DFT results

Compound	Case	Theory	Remark	Result
cyclo[C(O)CCH2CH2CHCCH2CH2](ads) on Pt(111)	-	rev-vdW-DF2	-	net QTAIM charge on the adsorbate -0.20 e; adsorption-induced work function change at a coverage of one adsorbate per 1.29 nm² -1.26 eV; top harmonic vibrational frequency of the adsorbed species 3037 cm^-1
N(CH3)2-precovered Mo(110) (4.5 N(CH3)2 per nm²) with adsorbed CH2	1.12 nm² cell	rev-vdW-DF2	the layer rearranges into a higher form than its reference, and a lower one may exist	net QTAIM charge on the adsorbate -0.84 e; work function change upon adsorption, ΔΦ 0.00 eV; top harmonic vibrational frequency of the adsorbed species 2987 cm^-1
BH3 adsorbed on Ru(10-15) precovered with 2.4 Me-amd per nm²	1.69 nm² cell, Me-amd: N,N'-dimethylacetamidinate	rev-vdW-DF2	-	net QTAIM charge on the adsorbate -0.40 e; work function change upon adsorption, ΔΦ -0.01 eV; top harmonic vibrational frequency of the adsorbed species 2024 cm^-1
aniline adsorbed on GaN(0001), with H on three in four of the top Ga atoms	coverage 0.95 per nm², intact	r2SCAN+rVV10	the slab has an unscreened polarization field; a bond of the surface opens	net atoms-in-molecules (Bader) charge on the adsorbate 0.14 e; adsorption-induced change in vacuum level, ΔE_vac -1.26 eV
adsorbed RhCl(PF3)2 on Rh(111) with preadsorbed Zn at 15.9 atoms/nm²	1.57 nm² cell	rev-vdW-DF2	it may split as it lands	net QTAIM charge on the adsorbate -0.94 e; work function change upon adsorption, ΔΦ 0.67 eV; top harmonic vibrational frequency of the adsorbed species 838 cm^-1
C2H2 adsorbate on the CoAl(110) slab with mixed Al–Co termination and a pre-existing adlayer of 4.4 CO units per nm²	0.91 nm² cell	rev-vdW-DF2	-	net QTAIM charge on the adsorbate -1.27 e; work function change upon adsorption, ΔΦ -0.34 eV; top harmonic vibrational frequency of the adsorbed species 2993 cm^-1
EtSH adsorbed on bare amorphous Al2O3	coverage 0.90 per nm², intact	r2SCAN+rVV10	one small patch, and a learned potential made the glass; at best metastable, as a reacted form is lower in r2SCAN+rVV10	net atoms-in-molecules (Bader) charge on the adsorbate 0.02 e; adsorption-induced change in vacuum level, ΔE_vac -0.92 eV